DFT results

Task: estimate the HSE06 hybrid DFT result for a freestanding sheet of Ge₂Sc₂Se₅ (P3̄m1, trigonal) (2 layers).
Answer: electron affinity (EA) 4.72 eV

Task: estimate the DFT (PBE) result for a (110)-oriented surface of LuScP₂ (P4/mmm, tetragonal) (10.9 Å film).
Answer: electron affinity (EA) 4.21 eV

Q: What does PW91 give for the (110) surface of zinc-blende CdS (F-43m) (12.6 Å film)?
A: The electron affinity (EA) is 4.63 eV.
In the lab, CdS (P63mc) shows an electron affinity of 432 kJ/mol, or 4.48 eV (300 K).

Q: What does DFT (PBEsol) give for a (110)-oriented surface of hieratite (KSF) (5.7 Å film)?
A: The electron affinity (EA) is 1.34 eV.